- adsorbate-free Mo(110) paired with beta-Si3N4(0001) having 6.0 OH and 6.0 NH per square nanometre, initial uptake of MoO2Cl2 after the inhibitor bis(dimethylamino)dimethylsilane (100 Pa; a layer with a one-molecule gap in each cell wherever it stays), precursor partial pressure 10 Pa: transition-state theory on r2SCAN+rVV10 (no better than guessing on published processes) (remark: this method missed its lab check on sticking probabilities; first steps on ideal surfaces, not a film's selectivity; the slab has a lower form; this approach missed its lab check on selectivity; uptake on Mo(110) is rough) log10 of the uptake rate on Mo(110) over that on hydroxylated Si3N4 (250 °C) 4.8, log10 of the uptake rate on Mo(110) over that on hydroxylated Si3N4 (400 °C) 4.7, log10 of the uptake rate on Mo(110) over that on hydroxylated Si3N4 (550 °C) 4.5